Computed values

Within LDA, titanium orthosilicate (Cc, monoclinic) (remark: doubtful) is found to have an effective mass of electrons of 3.53 m_e.
Within WC, Cu2GaInO4 (P-3m1, trigonal) is found to have a calculated electronic band gap of 0.38 eV.
Within LDA, MoO6W (Imma, orthorhombic) (biaxially strained by -0.5% in the (100) plane) is found to have a calculated electronic band gap of 0.00 eV.
Within PBE, K2TaNbO6 (P-31c) is found to have a mean atomic volume of 15.8 A^3/atom.
Within PBE, Tl2ZnTiS4 (C2/m) (+1.5% shear strain between [100] and [010]) is found to have an avg. NN distance rNN of 2.583 Å, a minimum distance from Zn to its nearest neighbors of 2.441 Å and a d_max from Zn to its first coordination shell of 2.459 Å.
LaO9Y5 (Cm, monoclinic) (biaxially strained by -0.8% in the (001) plane) was studied in PET-OMAD-S (machine-learned potential), where its energy relative to the unstrained structure equals 1.329 meV atom⁻¹ and its mean in-plane normal stress in the tension-positive convention equals -1.956 GPa.
Within MACE-MPA-0 (machine-learned potential), ReS3SeSn (P3m1, trigonal) (remark: doubtful: it includes the strain energy of another functional's geometry) is found to have a heat of formation of -0.09 eV/atom.
Within LDA, Ge3N4 (Fd-3m) (on the lattice of Si3N4) is found to have a calculated electronic band gap of 2.67 eV.